Computed values

Crystal & Symmetry & System & Theory & Electron affinity χ [eV] \\
\hline
ordered Hg0.25Cd0.75Te & #215 & (100) slab, terminated by Hg (out of HgCd) over 2 Te, from the bulk band edges & r2SCAN+rVV10 & 4.52 \\
ordered Sr0.5Ca0.5Se & #166 & (21-34) slab, terminated by SrCaSe2 over SrCaSe2, from the bulk band edges & r2SCAN+rVV10 & 2.34 \\